First-principles data

Compound; Symmetry; Case; Theory; Remark; Result
α-germanium telluride; R3m, No. 160; -2% (0001) biaxial strain; PBEsol; doubtful: the gap is so narrow that the bands may be crossed or inverted; calculated Eg^dir 0.355 eV
Na2CdGeO4; I-4m2, No. 119; at a pressure of 3 GPa; PBEsol; -; V/N 11.2 Å3/atom
LiMnRhO4; Imma, No. 74; -2% uniaxial deformation along [100]; r2SCAN; -; magnetic moment per atom 0.43 Bohr magnetons per atom
AgCuAu; I4mm, No. 107; at a pressure of 16 GPa; PBEsol+D3(BJ); -; "electronic density of states near the Fermi level (within about 0.2 eV) 0.251 states/eV per atom; average vF 10.89 10⁵ m/s"